DFT results

| formula | case | method | remark | bond length averaged over the stretching bonds [Å] |
|---|---|---|---|---|
| otherwise hydrogen-terminated Si(110) surface | band of the Si-H stretch of SiH bonded to Si (one mode per cell) at the reacting site after the step Si2H5* → SiH* + SiH4(g) (at two bonded surface atoms (Si-Si2H5 and Si-H)), in-plane cell area of 1.3 nm² | GGA-PBEsol | the product may have lower forms | 1.528 |